r²SCAN+D3(BJ) run on Ga3TeSeS in Cm, monoclinic, sheet, thickness 1 layer finished: effective mass of electrons = 0.22 m_e
N12-SX run on CsAlSe2 in Ama2, orthorhombic finished: effective mass of electrons = 0.33 m_e
OFR2 run on Lu4SnGeTe2 in I-4 (remark: doubtful) finished: effective mass of electrons = 0.87 m_e
LDA run on CaAlAsO in P63mc finished: effective mass of electrons = 0.31 m_e
r2SCAN run on NaAg2Cl3 in I4/mmm finished: effective mass of electrons = 0.33 m_e
WC run on Cs2Ni3Te4 in Fmmm, orthorhombic (remark: doubtful: the gap is so narrow that the bands may be inverted) finished: effective mass of electrons = 0.83 m_e
HSE06 run on SrCaNH in Imma, orthorhombic finished: effective mass of electrons = 0.63 m_e
PBEsol run on Zr2Ni2InSb in I-42d, tetragonal (remark: doubtful) finished: effective mass of electrons = 0.49 m_e